* RhBiTe [Pc, No. 7]: r²SCAN+rVV10 ΔEf -0.36 eV/atom
* AcTlOF2 [P4/nmm, No. 129]: vdW-DF-cx magnetization M 0.00 μ_B/atom